DFT results

| crystal | space group | functional | result |
|---|---|---|---|
| NbS | P-3m1, No. 164 | r2SCAN meta-GGA | lattice constant a 3.294 Å; lattice constant c 6.632 Å |
| InGaAl4P6 | P1 | TASK | calculated band gap 2.51 eV |